## SiO2 (amorphous, surface OH: 4.1 nm⁻²), band of the rock of CH2 bonded to C and N (mixed with the rock of CH3 bonded to C; one mode per cell) at the reacting site before the step (O)2Hf(NEtMe)2* + H2O → (O)2Hf(NEtMe)(OH)* + HNEtMe (earlier: Hf(NEtMe)4 binds at O-H and loses NEtMe as HNEtMe, then the grafted group loses NEtMe as HNEtMe to another O-H), 1.5 nm² cell
DFT-PBEsol results
remark: such values missed their lab check in r2SCAN+rVV10; one small patch, and a learned potential made the glass
harmonic frequency: 763 cm-1